When Tl3In2O5(OH)5 [Pmn21] is calculated with r2SCAN+rVV10, the average volume per atom is 10.7 Å^3/atom.
We ran r2SCAN+U on Ba2NiPdO5 [P-1] and found that its average volume per atom is 16.1 Å^3/atom.
When Ni2In-type dicobalt germanide is calculated with DFT (r2SCAN), the average volume per atom is 11.5 Å^3/atom.
When Co3C2 [Pnma] is calculated with DFT (r2SCAN), the average volume per atom is 8.2 Å^3/atom.
When LiFe3Ni3SiP3 [Amm2] is calculated with DFT (r2SCAN), the average volume per atom is 11.9 Å^3/atom.
We ran DFT (r2SCAN) on Ti5NbNi4 [P4/m] and found that its average volume per atom is 14.1 Å^3/atom.
When MgZn2O3 [P21] is calculated with DFT (r2SCAN), the average volume per atom is 11.8 Å^3/atom.
We ran DFT (r2SCAN) on V2Cr3Si [P-3m1] and found that its average volume per atom is 12.7 Å^3/atom.